As measured, CaO (Fm-3m) has a mean surface energy of 1.31 J/m² (296 K, total surface energy, heat of solution). With PBE+D4, we obtain for the (001) surface of calcium oxide (CaO) (14.2 Å thick film) (remark: doubtful: it includes the strain energy of another functional's geometry) a surface formation energy of 0.76 J m⁻². With DFT-LDA, we obtain for Li4Si3GeO10 [P1] a mixing energy relative to Li₂Si₂O₅ and Li₂Ge₂O₅ in the Ccc2 structure of 2.961 meV atom⁻¹. Calculations on a 2D sheet of CaMg₂I₆ [C2/m, no. 12] (number of layers: 1) with DFT-LDA yield a VBM depth below vacuum of 6.82 eV. Calculations on ilmenite-type MgSnO3 [R-3] with rigid-ion Morse (force field) yield an average volume per atom of 11.5 Å^3/atom.